| Formula | Space group | Case | Method | Electronic density of states near the Fermi level (within about 0.4 eV) [states/eV per atom] |
|---|---|---|---|---|
| Sc2PdZn5 | P21/m | Hf substituting for Sc (10-fold site), 1 in 8 | DFT-PBEsol | 0.452 |
| Mg9In4 | I4/m | - | DFT (LDA) | 0.382 |